First-principles data

Ba3Hf2O7 (space group I4/mmm) ((100) plane strained biaxially by -1.5%) was studied in GW (G0W0 from r²SCAN), where its calculated smallest direct gap equals 5.175 eV.
Within r²SCAN, HgInAlTe4 (space group I-4) is found to have a mean electron effective mass of 0.14 electron masses.
Ca3LaFe4C4 (space group I4mm) ((100) plane strained biaxially by -1%) was studied in GGA-PBEsol (remark: without LO-TO splitting), where its highest zone-center phonon frequency equals 631 cm⁻¹.
Within mTASK, Ga2AlPSb2 (space group P3m1) is found to have a hole mass (harmonic mean over directions) of 0.153 m_e.